First-principles data

- CsZnBP₂O₈ in P1̄: r2SCAN+SOC r2SCAN band gap with spin-orbit coupling 5.78 eV